With r2SCAN+rVV10, we obtain for the Co–Ir exchange defect in IrCo<sub>3</sub>Th<sub>8</sub>Se<sub>4</sub> (R-3m) (charge: 0) a site-exchange energy for two neighboring atoms of -0.08 eV. With r2SCAN, we obtain for B and Cu on each other's sites in CuBSeS (Cc) (charge: 0) a site-exchange energy for two neighboring atoms of 2.26 eV. With r2SCAN, we obtain for the Mo–W exchange defect in ordered W<sub>0.875</sub>Mo<sub>0.125</sub> (Im-3m) (charge: 0) a site-exchange energy for two neighboring atoms of 0.00 eV. Calculations on Cr and O on each other's sites in CrO2 (Pnma) (charge: 0) with r2SCAN+U (remark: ends as another defect, in which an exchanged atom lies far from the site that it was given) yield a site-exchange energy for two neighboring atoms of 4.50 eV. With r2SCAN, we obtain for the Mg–Sn exchange defect in C15b SnCu<sub>4</sub>Mg (charge: 0) a site-exchange energy for two neighboring atoms of 1.02 eV. Calculations on B and V on each other's sites in V2B3 (Cmcm) (charge: 0) with r2SCAN (remark: ends as another defect, in which an exchanged atom lies far from the site that it was given) yield a site-exchange energy for two neighboring atoms of 7.25 eV. Calculations on Ir and Si on each other's sites in MnP-type IrSi (Pnma) (charge: 0) with r2SCAN yield a site-exchange energy for two neighboring atoms of 3.43 eV. With r2SCAN, we obtain for the Ge–Sb exchange defect in Zr<sub>5</sub>GeSb<sub>3</sub> (P6<sub>3</sub>/mcm) (charge: 0) a site-exchange energy for two neighboring atoms of 1.09 eV. Calculations on the Hf–Sr exchange defect in tetragonal HfSrO<sub>3</sub> (I4/mcm) (charge: 0) with r2SCAN yield a site-exchange energy for two neighboring atoms of 4.30 eV. With r2SCAN+rVV10, we obtain for the As–Se exchange defect in As<sub>8</sub>Se<sub>3</sub> (R-3m) (charge: 0) a site-exchange energy for two neighboring atoms of 0.25 eV. With r2SCAN, we obtain for the Ba–Si exchange defect in BaSi<sub>7</sub>N<sub>10</sub> (Pc) (charge: 0) (remark: ends as another defect, in which an exchanged atom lies far from the site that it was given) a site-exchange energy for two neighboring atoms of 10.35 eV. Calculations on Al and V on each other's sites in V7Al45 (C2/m) (charge: 0) with r2SCAN yield a site-exchange energy for two neighboring atoms of 0.82 eV. Calculations on B and Sc on each other's sites in ScB12 (Fm-3m) (charge: 0) with r2SCAN (remark: ends as another defect, in which an exchanged atom lies far from the site that it was given) yield a site-exchange energy for two neighboring atoms of 6.45 eV. With r2SCAN, we obtain for Sc and V on each other's sites in scheelite-type ScVO4 (I41/a) (charge: 0) a site-exchange energy for two neighboring atoms of 3.31 eV. Calculations on the Ge–Zn exchange defect in Zn<sub>2</sub>SrGe<sub>2</sub> (I4/mmm) (charge: 0) with r2SCAN yield a site-exchange energy for two neighboring atoms of 0.78 eV. Calculations on the Pd–Y exchange defect in PdY<sub>2</sub> (Pnma) (charge: 0) with r2SCAN yield a site-exchange energy for two neighboring atoms of 2.31 eV. Calculations on the Ge–Ni exchange defect in Ni<sub>2</sub>CaGe<sub>2</sub> (I4/mmm) (charge: 0) with r2SCAN yield a site-exchange energy for two neighboring atoms of 1.70 eV. Calculations on the Fe–Sc exchange defect in SnFe<sub>6</sub>Sc<sub>12</sub> (Im-3) (charge: 0) with r2SCAN yield a site-exchange energy for two neighboring atoms of 2.22 eV. Calculations on V and Zr on each other's sites in Zr2V2C3 (C2/m) (charge: 0) with r2SCAN yield a site-exchange energy for two neighboring atoms of 2.05 eV. Calculations on the Mo–Ni exchange defect in alpha-MoNiO<sub>4</sub> (charge: 0) with r2SCAN+U yield a site-exchange energy for two neighboring atoms of 5.43 eV. Calculations on the Ni–Rh exchange defect in Rh<sub>5</sub>NiV<sub>2</sub> (I4/mmm) (charge: 0) with r2SCAN yield a site-exchange energy for two neighboring atoms of -0.28 eV. Calculations on the B–W exchange defect in W<sub>2</sub>B (I4/mcm) (charge: 0) with r2SCAN yield a site-exchange energy for two neighboring atoms of 7.58 eV. With r2SCAN, we obtain for the Al–Zn exchange defect in AlZnPdRh (P4mm) (charge: 0) a site-exchange energy for two neighboring atoms of 0.14 eV. Calculations on Ti and Zn on each other's sites in Zn2TiO4 (P4322) (charge: 0) with r2SCAN yield a site-exchange energy for two neighboring atoms of 0.49 eV.